Formula  Space group  Functional  γ$_{surf}$ [J/m²]
LuCo$_3$Cr$_4$O$_{12}$(100) slab  No. 204  DFT-r2SCAN  2.28